Calculated properties

Formula  Case  Method  Remark  Result
amorphous In-Ga-Zn-O (In:Ga:Zn = 3:2:1)  Ga atom (bonded to 4 O; 3.35 Å from the defect) at an O vacancy (charge +2; the missing O was bonded to 2 In and 1 Ga; nearest metals In at 2.0 Å, In at 2.4 Å, Ga at 2.6 Å, Ga at 3.0 Å and Ga at 3.4 Å)  LAK on r²SCAN geometries  such values missed their lab check; a learned potential made the glass  ⁷¹Ga quadrupole coupling constant (C_Q) -11.5 MHz
a-InGaZnO4 obtained at a quenching rate of 3 K ps⁻¹  Ga atom (bonded to 4 O; 2.39 Å from the defect) at interstitial H (charge -1; as H on metal; nearest metals Ga at 1.7 Å, Zn at 1.9 Å, Ga at 2.4 Å, Ga at 2.6 Å and Ga at 3.2 Å)  HSE06 on r²SCAN geometries  such values missed their lab check; a learned potential made the glass; usually not the lowest form at this charge  ⁷¹Ga quadrupole coupling constant (C_Q) 31.5 MHz
non-crystalline Ga-Zn oxide of metal composition Ga:Zn = 5:1  Ga atom (neighbours O at 1.83, 1.85, 1.88 and 2.03 Å; nearest metal Ga at 3.01 Å; 2.77 Å from the defect) at an O vacancy (charge +2; the missing O was bonded to 3 Ga and 1 Zn; nearest metals Ga at 2.1 Å, Ga at 2.3 Å, Ga at 2.8 Å, Zn at 2.9 Å and Ga at 3.1 Å)  r²SCAN  such values missed their lab check; a learned potential made the glass; includes a lasting rearrangement of the glass  ⁷¹Ga quadrupole coupling constant (C_Q) 30.2 MHz; electric-field-gradient (EFG) asymmetry η 0.24
amorphous In-Ga-Zn-O (In:Ga:Zn = 2:1:1)  Ga atom (bonded to 4 O at 1.85 to 2.00 Å), defect-free, melt-quenched sample 6  r²SCAN  such values missed their lab check; a learned potential made the glass  ⁷¹Ga quadrupole coupling constant (C_Q) 21.6 MHz; electric-field-gradient (EFG) asymmetry η 0.70
amorphous In-Ga-Zn-O (In:Ga:Zn = 4:2:3)  Ga atom (bonded to 4 O at 1.82 to 1.85 Å), defect-free, melt-quenched sample 2  r²SCAN  such values missed their lab check; a learned potential made the glass  ⁷¹Ga quadrupole coupling constant (C_Q) 6.6 MHz; electric-field-gradient (EFG) asymmetry η 0.81
non-crystalline Ga-Zn oxide of metal composition Ga:Zn = 2:1  Ga atom (bonded to 6 O; 2.89 Å from the defect) at interstitial H (charge +1; as a hydroxyl; nearest metals Zn at 2.2 Å, Zn at 2.4 Å, Zn at 2.5 Å, Ga at 2.7 Å and Zn at 2.9 Å)  HSE06 on r²SCAN geometries  such values missed their lab check; a learned potential made the glass  ⁷¹Ga quadrupole coupling constant (C_Q) -20.5 MHz
amorphous In-Ga-Zn-O (In:Ga:Zn = 1:2:1)  Ga atom (bonded to 4 O; 2.50 Å from the defect) at interstitial H (charge +1; as a hydroxyl; nearest metals Ga at 2.3 Å, Zn at 2.4 Å, Ga at 2.5 Å, Zn at 2.7 Å and Ga at 2.9 Å)  HSE06 on r²SCAN geometries  such values missed their lab check; a learned potential made the glass; the sign means little, as η is near 1  ⁷¹Ga quadrupole coupling constant (C_Q) 7.6 MHz
amorphous In-Ga-Zn-O (In:Ga:Zn = 1:3:2)  Ga atom (bonded to 4 O at 1.79 to 1.88 Å), defect-free, melt-quenched sample 3  HSE06 on r²SCAN geometries  such values missed their lab check; a learned potential made the glass; the sign means little, as η is near 1  ⁷¹Ga quadrupole coupling constant (C_Q) -16.8 MHz
non-crystalline In-Ga oxide of metal composition In:Ga = 1:1  Ga atom (bonded to 4 O; 3.24 Å from the defect) at interstitial H (charge -1; as H on metal; nearest metals In at 1.7 Å, In at 2.0 Å, Ga at 3.2 Å, Ga at 3.5 Å and In at 3.5 Å)  LAK on r²SCAN geometries  such values missed their lab check; a learned potential made the glass; usually not the lowest form at this charge; includes a lasting rearrangement of the glass  ⁷¹Ga quadrupole coupling constant (C_Q) -9.4 MHz
amorphous In-Ga-Zn-O (In:Ga:Zn = 1:1:2)  Ga atom (bonded to 4 O at 1.78 to 1.90 Å), defect-free, melt-quenched sample 1  r²SCAN with semicore states  such values missed their lab check; a learned potential made the glass  ⁷¹Ga quadrupole coupling constant (C_Q) -24.8 MHz
Ga2O3 (amorphous)  Ga atom (neighbours O at 1.83, 1.87 and 1.91 Å; H at 1.54 Å; nearest metal Ga at 3.10 Å; 1.54 Å from the defect) at interstitial H (charge -1; as H on metal; nearest metals Ga at 1.5 Å, Ga at 1.9 Å, Ga at 2.9 Å, Ga at 3.2 Å and Ga at 3.3 Å)  LAK on r²SCAN geometries  such values missed their lab check; a learned potential made the glass; usually not the lowest form at this charge  ⁷¹Ga quadrupole coupling constant (C_Q) 25.5 MHz; electric-field-gradient (EFG) asymmetry η 0.48
non-crystalline In-Ga oxide of metal composition In:Ga = 1:5  Ga atom (bonded to 5 O; to 6 O without the defect; 2.30 Å from the defect) at an O vacancy (charge 0; the missing O was bonded to 3 Ga; nearest metals Ga at 1.4 Å, Ga at 1.5 Å, Ga at 2.3 Å, Ga at 2.7 Å and Ga at 3.4 Å)  HSE06 on r²SCAN geometries  such values missed their lab check; a learned potential made the glass; includes a lasting rearrangement of the glass  ⁷¹Ga quadrupole coupling constant (C_Q) -18.8 MHz